{"compound": "In2GaAs2Sb", "space_group": "P-3m1", "system": "(10-10) surface, 3.4 Å film", "method": "HSE", "remark": "doubtful: it includes the strain energy of another functional's geometry", "surface energy σ [J/m^2]": 0.65}
{"compound": "KMnF2Cl2", "space_group": "C2/m", "system": "neutral F vacancy, 24-atom cell, from the pure elements", "method": "r²SCAN", "remark": "not the ground state", "energy of formation [eV]": 3.32}